formula; symmetry; case; functional; DOS within ~0.2 eV of EF [states/eV per atom]; Fermi velocity averaged over the Fermi surface [10⁵ m/s]; maximum atom-resolved spin moment [μ_B]
cubic InCuNiNb; F-43m, No. 216; keeping the HfNiCuIn lattice; GGA-PBEsol; 0.597; 3.481; 0.000